{"compound": "copper(I) bromide (110) (F-43m) on AlGaAs2 (100) (P-4m2) [zincblende (110)]", "method": "DFT-HSE06", "remark": "not checked against measurements", "valence offset (film less substrate) [eV]": -0.60, "conduction offset (film less substrate) [eV]": -0.18}
{"compound": "aluminum phosphide (001) with a lead overlayer", "method": "DFT-r2SCAN", "interface energy [J/m²]": 0.89}
{"compound": "zirconium nitride (100) (Fm-3m)/YAg (100) (Pm-3m) junction", "method": "r2SCAN+rVV10", "work of separation [J/m²]": 2.04, "shortest distance across [Å]": 2.55, "contact potential [eV]": -1.23}
{"compound": "Sc5Ge3 (0001) (P63/mcm)/zirconium molybdate (20-1) (C2/c) junction", "method": "r2SCAN+rVV10", "remark": "this method failed a lab check: work of separation", "work of separation [J/m²]": 4.44}
{"compound": "bismuth (0001) (R-3m)/gallium(II) sulfide (0001) (P63/mmc) junction", "method": "r2SCAN+rVV10", "remark": "this method failed a lab check: work of separation", "work of separation [J/m²]": 0.23}
{"compound": "Pt2Si on Si(001), with segregated C", "method": "r2SCAN with HSE06 band edges", "remark": "this method failed its lab check", "electron barrier [eV]": 0.58, "hole barrier [eV]": 0.54}
{"compound": "Ge4As2Te7 (0001) (R-3m)/nickel chloride (0001) (R-3m) junction", "method": "r2SCAN+rVV10", "work of separation [J/m²]": 0.25, "shortest distance across [Å]": 3.75, "interface dipole [eV]": -0.91}
{"compound": "copper aluminum ditelluride (110) (I-42d) on zinc telluride (110) (F-43m)", "method": "DFT-HSE06", "valence offset (film less substrate) [eV]": 0.23}